Calculated properties

With r2SCAN, we obtain for an O atom (bonded to 1 In and 2 Ga at 1.86 to 2.26 Å) in amorphous In-Ga-O with In:Ga = 2:1 (melt-quench model no. 7, without defects) (remark: such values missed their lab check; a learned potential made the glass) a NQCC C_Q for ¹⁷O of -3.81 MHz and a quadrupole asymmetry parameter η of 0.42.
Calculations on an O atom (neighbours Ga at 1.83 Å (which has 4 O), Zn at 1.93 Å (4 O), Zn at 1.94 Å (4 O)) in a-InGaZnO (In:Ga:Zn = 1:1:4) (undefected host, quenched structure no. 5, broadening width 1 eV, energies corrected to reproduce the experimental peak in ZnO) with r2SCAN with half a core hole (remark: such values missed their lab check; a learned potential made the glass) yield a leading-edge position of the O K-edge XAS at σ_abs = 0.25 Mb of 532.09 eV, a center of mass of the O K-edge XAS spectrum between 528 and 548 eV of 539.07 eV, a X-ray absorption peak energy E_p (O K edge, 1st of 3 peaks) of 535.8 eV, an E_peak (O K-edge XAS, 2nd of 3 peaks) of 541.9 eV and a position of the 3rd of 3 oxygen K-edge X-ray absorption peaks of 547.1 eV.
Calculations on one impact of a neutral 15 eV Ar atom on adsorbate-free buckled-dimer Ge(100)-p(2×2) surface (θ_i = 0° from the normal, aim point 0.1 Å off the topmost Ge, impact parameter b = 0.10 Å (top Ge) and 1.87 Å (Ge, 1.6 Å deep), T_slab = 0 K, depth = 0 at the topmost host atom, positive downward) with r2SCAN molecular dynamics (remark: one trajectory, not a mean) yield a potential energy change at 76.1 fs of 2.81 eV, a potential energy change at 117.1 fs of 7.40 eV and a potential energy change at 537.1 fs of 7.76 eV.
Calculations on a Si dangling bond (backed by three O) near the interface of SiO2 on Si(111) (model 2) (1.2 Å into the amorphous SiO2 from interface 1, total charge 0, reaction: Si• + H2 → Si-H + H) with HISS (remark: one path at one site in one model; the same calculation in HSE06 missed its lab check) yield an IS energy referenced to the separated reactants, neutral dangling bond and gas-phase H2 of 0.04 eV, an E_TS − E(DB⁰) − E(H2, gas) of 0.48 eV, a formation energy of the final state from the neutral dangling bond and gas-phase H2 of 0.25 eV and a reaction energy from isolated reactants to isolated products of 0.23 eV.
With HSE06 ΔSCF on r2SCAN+rVV10 geometries, we obtain for a surface O atom (bonded to 2 Hf, and to C of the adsorbate; 0.2 Å above the adsorbate-free surface's top heavy atom) beside intact adsorbed CO on bare, unpassivated (001) surface of the monoclinic polymorph of HfO2 (adsorbed at a surface density of 0.95 × 10¹⁴ per cm²) (remark: its lab check passed, but had no case like this; the surface is metastable, as it has a lower form; a bond of the surface opens) an O 1s binding energy (referenced to the vacuum level of the adsorbate-free surface, calibrated to one measured line) of 537.88 eV and an O 1s CLS relative to the substrate component of 1.84 eV.
Calculations on a Zn atom (bonded to 5 O at 1.93 to 2.22 Å) in amorphous In-Zn-O with In:Zn = 1:3 (melt-quench model no. 5, without defects) with HSE06 on r2SCAN geometries (remark: such values missed their lab check; a learned potential made the glass) yield a zinc-67 quadrupolar coupling C_Q of 16.0 MHz.
With DD-PBE0 on HSE06 geometries, we obtain for Li on Zn's site next to W on In's site in InGaZnO4 (P2/m) (Ga and Zn ordered in rows, charge +1, spin 1/2, on the In site with 6 O at a mean 2.19 Å, about C1 symmetry, nucleus: W with 6 O at 1.85 to 2.08 Å, part of the defect and with the most spin) (remark: transition-metal guests' couplings missed their lab check; sensitive to the k-mesh; the orbital term is left out, and may be large; the isotropic part lacks core polarization) an axial part b of the tungsten-183 hyperfine interaction (A∥ = a_iso + 2b) of -33.9 MHz.
Calculations on subsurface interstitial N under the Si-terminated NiSi2(111) surface (the most weakly bound atom of an adsorbed layer of 5.9 N atoms/nm² (3 per cell), with the others left on the surface, most stable site up to 2.58 Å deep) with RPBE on rescaled rev-vdW-DF2 geometries (remark: the same calculation in rev-vdW-DF2 missed its lab check on pure metals; the layer reconstructs the surface, and other reconstructions may be lower) yield an energy referenced to nitrogen adsorbed on the surface of 0.17 eV.
Calculations on a pair made of Si-site B and H at an interstitial site in HfSiO4 (I41/amd) (charge +1, spin 1/2, about C1 symmetry, nucleus: O with 1 B at 1.55 Å and 2 Hf at 2.33 to 2.46 Å, with the most spin) with r2SCAN on HSE06 geometries yield a C_Q(¹⁷O) of -10.9 MHz and an atomic spin population (Voronoi partitioning) of 0.735 electrons.
Calculations on a Ga atom (neighbours O at 1.83, 1.94 and 1.95 Å; H at 1.55 Å; nearest metal Ga at 3.09 Å; 1.55 Å from the defect) at interstitial H (charge -1; as H on metal; nearest metals Ga at 1.6 Å, Ga at 1.9 Å, Zn at 3.1 Å, In at 3.1 Å and Ga at 3.4 Å) in a-InGaZnO (In:Ga:Zn = 2:1:2) with LAK ΔSCF on r2SCAN geometries (remark: not checked against measurements; a learned potential made the glass; usually not the lowest form at this charge; includes a lasting rearrangement of the glass; without the cell's charged background, about 0.2 eV higher per unit of positive charge) yield a Ga 2p XPS binding energy shift vs. the mean over Ga atoms in the defect-free film of 0.13 eV.
Calculations on a top Ti atom (originally bonded to 5 O) carrying 1 tfac (the surface has 1 H on its O atoms; tfac = trifluoroacetylacetonate) on pristine anatase TiO2(101) (lateral cell area of 1.55 nm²) with r2SCAN+rVV10 yield a Bader charge of the Ti atom of 2.35 e, a Q_Bader(ligands, total) of -0.67 e, a Ti atom outward displacement of 0.07 angstrom, a shortest surface bond of the Ti atom of 1.86 angstrom and a remaining surface coordination of the Ti atom, ligands excluded of 4.
Calculations on an O vacancy with added F near the Al2O3/4H-SiC(0001) interface (in a-Al2O3 0.8 Å from interface 1, the Si-face 4H-SiC(0001)/a-Al2O3 interface) with HISS (remark: one site in one model; not checked against measurements) yield an E_bind of F (isolated-atom reference, positive = stable against loss of the atom), same charge +1 with and without the atom of 6.86 eV.
Calculations on Ir-on-Ir(111) thermal ALD (CpIr(cod) → O2 → NH3) (doses: 10 Pa for 2 s then 100 Pa for 10 s then 100 Pa for 10 s, with 5 s purges, cod: 1,5-cyclooctadiene) with a mean-field microkinetic model on RPBE//rev-vdW-DF2 (worse than guessing on published processes) (remark: this model missed its lab check; the model has no sink for the precursor's carbon, so any that stays limits growth; etching; that may be false, as this functional puts deposition too far uphill; etching may be this functional's error) yield a net Ir growth per cycle at 100 °C of -38 atoms/nm², a net Ir growth per cycle at 300 °C of -4000 atoms/nm² and a net Ir growth per cycle at 400 °C of -41000 atoms/nm².
With r2SCAN, we obtain for the recoil ejection of H from the surface of H-capped Si(111) (one H per top Si) after extra H uptake of 3.5 per nm² (H recoil perpendicular to and away from the surface, outermost site, 1 H–Si surface bond, cell area 1.15 nm², 0 K) (remark: on a coarse k-mesh that may miss the band edges) a calculated slab band gap before the recoil of 1.55 eV.
With r2SCAN, we obtain for BaTiO3 (P4mm) (tetragonal perovskite structure, in tension along [101], other stresses relaxed) (remark: in r2SCAN the structure is unstable, or nearly so, even before it's strained) a transverse strain ε_[010] under an applied tensile strain of 10% of -4.0 % and a transverse strain ε_[010] under an applied tensile strain of 12.5% of -5.0 %.
Calculations on the reaction SiH3Cl* → SiH3* + Cl* on Si-terminated Mo3Si(110) precovered with 3.7 N(CH3)2 per nm² (1.35 nm² cell) with harmonic transition-state theory on rev-vdW-DF2 (remark: this method missed its lab check on clean surfaces' barriers; the layer rearranges into a higher form than its reference, and a lower one may exist; the search may have missed a lower arrangement of the layer) yield a base-10 logarithm of the per-site reverse rate constant in s⁻¹ at 300 °C and unit coverages of 11.0 and a log10(reaction probability per collision from the gas) at 300 °C, site blocking by the layer ignored of 0.0.